crystal, symmetry, system, method, remark, electronic density of states near the Fermi level (within about 0.2 eV) [states/eV per atom]
Bi1 Ti1 Zr2, Cmcm, uniaxial strain ∥ [001]: -0.75%, r2SCAN, -, 0.993
Sn5 Zn3, Pmmm, -, PBEsol, doubtful, 0.403